Simulation summary

amorphous Si3N4 with 4.3 NH2 and 4.3 NH per nm², tetrakis(dimethylamido)hafnium adsorbed on a full inhibitor layer of methanesulfonic acid (bound by MeSO3H + NH2* → CH3SO3* + NH3; 3.4 per nm²), 1.16 nm² cell, gas at 10 Pa
functional: transition-state theory on optB88-vdW//r2SCAN+rVV10
remark: not checked against measurements; one patch of a glass that a learned potential made; the slab has a lower form; with estimated vibrations
common logarithm of the fraction of sites occupied by the intact molecule at equilibrium at 250 °C, disregarding reactions: -10.2

gas-phase dissociation AlMe2(NSi2H6) → AlMe2 + NSi2H6
functional: ωB97M-V//ωB97X-D3(BJ)
remark: not checked against measurements
bond dissociation energy (BDE) at 0 K: 5.04 eV

Nb at the Σ9 (114)[1-10] symmetric tilt grain boundary in bcc Mo, substituting for Mo 3.4 Å from the boundary plane, one solute atom per 0.84 nm²
functional: r²SCAN
remark: this method missed its lab check
ΔE_seg (bulk Mo substitutional reference, negative = exothermic segregation): 0.11 eV

unsupported 10-cation-layer ZrO2 (011) slab cleaved from the monoclinic P21/c phase, zero adsorbate coverage
functional: r2SCAN+rVV10
remark: not checked against measurements
E_surf (mean of both faces): 1.80 J m⁻²
E − E(bulk monoclinic P21/c): 426.9 meV per cation
magnitude of the vacuum potential step across the slab: 0.00 eV

gas-phase dissociative ionization e⁻ + AsMe2 → AsMe⁺ + CH3 + 2 e⁻
functional: CCSD(T)//ωB97X-D3(BJ)
remark: not checked against measurements
thermodynamic threshold (T = 0 K): 11.09 eV

OH⁻ + Pd(OH) fragmentation channel of gas-phase Pd(OH)2⁻
functional: ωB97M-V//ωB97X-D3(BJ)
remark: not checked against measurements
energy change on dissociation at 0 K: 3.08 eV

amorphous InGaZnO4, Ga atom (bonded to 5 O; 3.93 Å from the defect) at an O vacancy (charge +2; the missing O was bonded to 3 In and 1 Ga; nearest metals Ga at 2.2 Å, In at 2.2 Å, In at 2.3 Å, In at 2.6 Å and Ga at 3.4 Å)
functional: r²SCAN
remark: such values missed their lab check; a learned potential made the glass
gallium-71 quadrupolar coupling C_Q: 7.9 MHz
η (EFG): 0.30

L12 Rh3Zr
functional: r²SCAN
remark: not checked against measurements
closed hole pockets, proportion of FS area: 79 %
fraction of the total Fermi surface area in closed electron pockets: 21 %

amorphous gallium-zinc oxide (1:5 Ga:Zn), Zn atom (bonded to 4 O; 3.31 Å from the defect) at interstitial H (charge -1; as H on metal; nearest metals Zn at 1.6 Å, Zn at 2.7 Å, Zn at 2.8 Å, Zn at 3.0 Å and Zn at 3.2 Å)
functional: r²SCAN
remark: such values missed their lab check; a learned potential made the glass; usually not the lowest form at this charge; includes a lasting rearrangement of the glass
zinc-67 quadrupolar coupling C_Q: -21.2 MHz
η (EFG): 0.24

a-InGaZnO (In:Ga:Zn = 3:2:1), In atom (bonded to 6 O; 3.74 Å from the defect) at an O vacancy holding two H (charge 0; as two H on metals; the missing O was bonded to 2 In, 1 Ga and 1 Zn; nearest metals Zn at 1.9 Å, Ga at 2.1 Å, In at 2.5 Å, In at 3.1 Å and In at 3.6 Å)
functional: HSE06 on r2SCAN geometries
remark: such values missed their lab check, which had only other elements; a learned potential made the glass
¹¹⁵In quadrupolar coupling constant C_Q: 136 MHz

ZnO in P63mc, S on O's site at the I1 stacking fault on (0001), charge 0
functional: r²SCAN
Bader charge on S at the site closest to the fault plane: -1.00 e
nearest-neighbour distance of S at the site closest to the fault plane: 2.24 Å
Bader charge of S far from the fault: -1.00 e
dNN(S) far from the fault: 2.239 Å
relaxation volume at a bulk-like site far from the fault plane: 11.9 Å^3

B2 AuCd in Pm-3m, geometry optimized at the r²SCAN level
functional: PBEsol
remark: the lattice has imaginary phonons at 295 K in one or more functionals
product of bulk resistivity and electron mean free path, ρ₀λ, for constant mean free path: 9.27 ×10⁻¹⁶ Ω m²

a-InGaZnO (In:Ga:Zn = 5:1:6), In atom (bonded to 5 O at 2.08 to 2.18 Å), non-defective cell, melt-quench realization 2
functional: HSE06 on r2SCAN geometries
remark: such values missed their lab check, which had only other elements; a learned potential made the glass
¹¹⁵In quadrupolar coupling constant C_Q: 185 MHz

gaseous AlH2Me
functional: PBE0-D3(BJ)
Al-H bond distance, center to ligand: 1.589 Å
Al-C bond distance, center to ligand: 1.949 Å
IAO partial charge of the central Al atom: 0.86 e
atoms-in-molecules (AIM) charge of the central Al atom: 2.25 e

SiMe2(NMe2)2 adsorbed on hydroxylated α-Al2O3(0001), with 15.3 bridging OH per nm², molecular adsorption, coverage 0.73 nm⁻²
functional: rev-vdW-DF2//r2SCAN+rVV10
remark: not checked against measurements
Ead (negative values indicate attraction to the surface): -0.74 eV

cobalt disilicide in Fm-3m, freestanding 1.24-nm-thick (100)-oriented thin film, thickness 9 atomic layers, two Si-terminated surfaces, T = 300 K, I ∥ [011]
functional: PBEsol on rescaled r2SCAN geometries
remark: not checked against measurements
ballistic conductance divided by width (Gb/W): 13.8 G₀/nm
ballistic conductance normalised to cross-sectional area: 0.863 ×10¹⁵ S/m²
area-normalized ballistic conductance relative to bulk: 1.07
fraction of bulk conductivity at the same constant scattering time: 0.940